reaction of HCl with Ge(OH)F2–OSiH3 (model compound for oxidized SiGe) that cleaves the Ge–O linkage in aqueous solution, extra explicit H2O: 3, etchant: 1 mol/L, preassociated, mechanism: associative; ωB97M-V/SMD//B3LYP-D4 (remark: this method missed its lab check); Gibbs energy of the third reaction intermediate (adduct) minus the summed Gibbs energies of the individual reactants at 25 °C: -7.1 kJ/mol; ΔG‡ of TS4 (Ge–O bond scission) measured from the separated reactants at 25 °C: 10.8 kJ/mol; Gibbs free energy change from the separated reactants to the product complex at 25 °C: -1.7 kJ/mol
the aqueous oxidation of the Ge-Ge bond of Ge(OH)3-GeH3 (a cluster model of germanium) by peracetic acid with HF, 3 further explicit waters, etchant at 1 mol/L, its parts already together, multistep oxidation; ωB97M-V/SMD//B3LYP-D4 (remark: this method missed its lab check); Gibbs energy of the third reaction intermediate (adduct) minus the summed Gibbs energies of the individual reactants at 25 °C: 42.2 kJ/mol; Gibbs energy of the fourth transition state relative to the separated reactants (Ge-O forms, Ge-Ge breaks, O-O breaks and H transfer, 25 °C): 95.6 kJ/mol; Gibbs free energy change from the separated reactants to the product complex at 25 °C: -368.0 kJ/mol
the aqueous cleavage of the Si-O bond of Si(OH)3-OSi(CH3)3 (a cluster model of a silylated oxide or low-k film) by HF with H3O⁺, 3 further explicit waters, etchant at 1 mol/L, its parts already together, associative path; r²SCAN-D4/SMD//B3LYP-D4 (remark: this method missed its lab check); Gibbs energy of the third reaction intermediate (adduct) minus the summed Gibbs energies of the individual reactants at 25 °C: 33.2 kJ/mol; ΔG‡ of TS4 (Si–O bond scission) measured from the separated reactants at 25 °C: 37.7 kJ/mol; Gibbs free energy change from the separated reactants to the product complex at 25 °C: 11.3 kJ/mol
Si–N scission of a water-solvated silicon nitride cluster (Si(NHSiH3)(NH2)2-NHSiH3) by H3PO4 in combination with the H3O⁺ cation, extra explicit H2O: 3, etchant: 1 mol/L, preassociated, mechanism: associative; r²SCAN-D4/SMD//B3LYP-D4 (remark: this method missed its lab check); Gibbs energy of the third reaction intermediate (adduct) minus the summed Gibbs energies of the individual reactants at 25 °C: -60.3 kJ/mol; ΔG‡ of TS4 (Si–N bond scission) measured from the separated reactants at 25 °C: -41.8 kJ/mol; Gibbs free energy change from the separated reactants to the product complex at 25 °C: -119.0 kJ/mol